DFT results

Task: estimate the r²SCAN on HSE06 geometries result for Si on N's site next to Si on N's site in β-Si3N4 (P63/m) (charge +1, spin 1/2, on the N site with 3 Si at a mean 1.73 Å and the N site with 3 Si at a mean 1.73 Å, about C3 symmetry, nucleus: N with 3 Si at 1.78 Å, 2.94 Å from the atom with the most spin) (remark: this charge is never the stable one).
Answer: e²Qq/h (¹⁴N) -1.51 MHz and Voronoi spin population of the atom 0.057 electrons

Task: estimate the r²SCAN on HSE06 geometries result for a Ti substitutional on Al neighboring a S substitutional on N in wurtzite aluminum nitride (charge 0, spin 1, about C3v symmetry, nucleus: N with 4 Al at 1.93 to 1.94 Å and 1 Ti at 2.42 Å, 2.42 Å from the atom with the most spin).
Answer: e²Qq/h (¹⁴N) 0.53 MHz and Voronoi spin population of the atom 0.042 electrons

Q: What does DD-PBE0 on HSE06 geometries give for a Mn substitutional on Ga neighboring a Cd substitutional on Ga in wurtzite gallium nitride (P6₃mc) (charge -1, spin 2, about Cs symmetry, nucleus: N with 1 Mn at 1.87 Å, 2 Ga at 1.90 Å and 1 Cd at 2.22 Å, 1.87 Å from the atom with the most spin) (remark: the sign means little, as η is near 1)?
A: The e²Qq/h (¹⁴N) is 1.21 MHz.

Q: What does r²SCAN on HSE06 geometries give for a Be substitutional on B neighboring a Be substitutional on B in hexagonal boron nitride (at the measured lattice, charge -1, spin 1/2, about C2 symmetry, nucleus: N with 2 B at 1.41 Å and 1 Be at 1.56 Å, 2.59 Å from the atom with the most spin, mean of 2 alike)?
A: The e²Qq/h (¹⁴N) is -1.88 MHz and the Voronoi spin population of the atom is 0.057 electrons.

Task: estimate the r²SCAN on HSE06 geometries result for Mn on Si's site in Si2N2O (Cmc21) (charge -1, spin 2, about C1 symmetry, nucleus: N with 2 Si at 1.67 Å and 1 Mn at 1.96 Å, 1.96 Å from the atom with the most spin).
Answer: e²Qq/h (¹⁴N) -1.35 MHz and Voronoi spin population of the atom 0.087 electrons